DFT results

Q: What does r²SCAN+D3(BJ) give for InAl5Se5S in Cm?
A: The average distance d_avg from Al to the 4 nearest atoms is 2.472 Å.

Task: estimate the hybrid DFT (HSE06) result for InAl2Ga2P3As2 in #8.
Answer: average distance d_avg from Al to the 4 nearest atoms 2.412 Å and average distance d_avg from Ga to the 4 nearest atoms 2.417 Å

Task: estimate the DFT (r2SCAN) result for GaAlInN3 in #9.
Answer: average distance d_avg from Al to the 4 nearest atoms 1.898 Å and average distance d_avg from In to the 4 nearest atoms 2.152 Å

Task: estimate the r²SCAN+D3(BJ) result for Tl3Al3Se4Te2 in #8.
Answer: average distance d_avg from Al to the 4 nearest atoms 2.556 Å

Task: estimate the hybrid DFT (HSE06) result for Mg2AlIn3Te8 in C2.
Answer: average distance d_avg from Al to the 4 nearest atoms 2.654 Å and average distance d_avg from In to the 4 nearest atoms 2.823 Å

Q: What does hybrid DFT (HSE06) give for Al3In3PAs5 in P1?
A: The average distance d_avg from Al to the 4 nearest atoms is 2.459 Å.

Task: estimate the hybrid DFT (HSE06) result for InAl3GaP3As2 in #8.
Answer: average distance d_avg from Al to the 4 nearest atoms 2.421 Å and average distance d_avg from Ga to the 4 nearest atoms 2.404 Å

Q: What does hybrid DFT (HSE06) give for In3GaScAlP6 in #5?
A: The average distance d_avg from Al to the 4 nearest atoms is 2.384 Å and the average distance d_avg from Sc to the 4 nearest atoms is 2.556 Å.